{"formula": "Sc2MgPt4Ga", "sg": "R-3m", "xc": "r²SCAN", "d_NN(Pt–Ga) [Å]": 2.73, "d_NN(Sc–Pt) [Å]": 2.74, "d_NN(Mg–Pt) [Å]": 2.78}
{"formula": "Cs2KPa2O7", "sg": "I4/mmm", "xc": "r²SCAN", "asymptotic Curie temperature [K]": 53}
{"formula": "ZrAuAl", "sg": "P6_3mc", "xc": "r²SCAN", "absorption cross section per unit volume of a small sphere in water from 400 to 700 nm [μm²/μm³]": 13, "absorption cross section per unit volume of a small sphere in water from 700 to 1350 nm [μm²/μm³]": 3.5}
{"formula": "Ta2Co3Ge", "sg": "P6_3/mmc", "xc": "r²SCAN", "Bader partial charge averaged over Ta sites [e]": 1.05, "Bader partial charge averaged over Co sites [e]": -0.55, "Bader partial charge averaged over Ge sites [e]": -0.46}
{"formula": "Rb3Ga(IO3)6", "sg": "P-1", "xc": "r²SCAN", "mean Rb Bader volume [Å³]": 25.7, "mean Ga Bader volume [Å³]": 7.2, "mean I Bader volume [Å³]": 16.2, "mean O Bader volume [Å³]": 16.2}
{"formula": "TlC4O2F2", "sg": "P-1", "xc": "r²SCAN", "mean Tl Bader volume [Å³]": 28.4, "mean C Bader volume [Å³]": 7.7, "mean O Bader volume [Å³]": 15.8, "mean F Bader volume [Å³]": 15.2}
{"formula": "LaCu4Sb3", "sg": "P4/mmm", "xc": "r²SCAN", "electric field gradient (EFG) V_zz at copper nuclei [×10²¹ V/m²]": -1.44, "Cu quadrupolar asymmetry parameter η_Q": 0.79, "Cu quadrupolar coupling magnitude [MHz]": 7.64, "highest nuclear quadrupole resonance frequency of copper [MHz]": 4.20}
{"formula": "YScAl6", "sg": "P-6m2", "xc": "r²SCAN", "mean Y Bader volume [Å³]": 15.9, "mean Sc Bader volume [Å³]": 12.4, "mean Al Bader volume [Å³]": 19.9}
{"formula": "Rb2ScF5", "sg": "C2/m", "xc": "r²SCAN", "ΔH_f [eV per atom]": -3.70}
{"formula": "Sr2YNpO6", "sg": "P2_1/c", "xc": "r²SCAN", "VB1–VB2 splitting in the spin channel of the VBM [eV]": 0.00}
{"formula": "TaNb2Ru", "sg": "P4/mmm", "xc": "r²SCAN", "bulk resistivity times mean free path along the axis where the product is largest [×10⁻¹⁶ Ω m²]": 12.1}
{"formula": "Mg3TeO6", "sg": "P2_1/c", "xc": "HSE06", "calculated E_gap [eV]": 5.12}
{"formula": "Ag2Zr3OF12", "sg": "R-3m", "xc": "HSE06", "calculated E_gap [eV]": 5.13}
{"formula": "BeSe", "sg": "P4/nmm", "xc": "r²SCAN+rVV10", "calculated E_gap [eV]": 3.15, "measured": "BeSe (F-43m): band gap = 4.2 eV"}
{"formula": "Pb2Cu3O2(NO3)2(SeO3)2", "sg": "Cmc2_1", "xc": "r²SCAN+rVV10", "energy above the hull (EAH) [meV/atom]": 21, "cohesive energy (E_coh) [eV per atom]": 4.02, "ρ_calc [g/cm3]": 5.03, "formation energy with SOC [eV per atom]": -0.796}
{"formula": "AgTiO(PO4)", "sg": "C2/c", "xc": "r²SCAN", "K_0 [GPa]": 122}